## NiCu$_{4}$Ag$_{2}$In$_{2}$ (C2/m, #12)
PET-OMat-S (machine-learned potential) results
B$_{0}$: 106 GPa

## La3Cd2Sn4 (C2/m)
PET-OMAD-S (machine-learned potential) results
B$_{0}$: 53 GPa

## Co$_{4}$NiCu$_{5}$ (P3m1, #156)
MACE-MPA-0 (machine-learned potential) results
B$_{0}$: 159 GPa

## PtCd15 (P-6m2)
PET-OMAD-S (machine-learned potential) results
B$_{0}$: 69 GPa

## LuInTe$_{3}$ (Cmc2$_{1}$, #36)
MACE-MPA-0+D3(BJ) (machine-learned potential) results
B$_{0}$: 24 GPa

## Sr$_{2}$CuWO$_{6}$ (C2/m, #12)
SevenNet-l3i5 (machine-learned potential) results
B$_{0}$: 98 GPa

## Ru$_{2}$RhCo$_{4}$Ni (P4/mmm, #123)
DFT-r2SCAN results
remark: doubtful
B$_{0}$: 204 GPa

## Zr$_{2}$NiGa (P4/mmm, #123)
MACE-MPA-0 (machine-learned potential) results
B$_{0}$: 109 GPa

## Ti$_{2}$MnPt$_{2}$CuSn$_{2}$ (P-4m2, #115)
DFT-r2SCAN results
remark: doubtful
B$_{0}$: 144 GPa

## Ac$_{2}$OH$_{4}$ (R-3m, #166)
DFT-r2SCAN results
B$_{0}$: 81 GPa

## NbRuIr$_{2}$ (P4/mmm, #123)
DFT-PBEsol results
B$_{0}$: 333 GPa

## Al$_{2}$NbW$_{5}$ (Cmmm, #65)
PET-MAD-S 1.6 (machine-learned potential) results
B$_{0}$: 217 GPa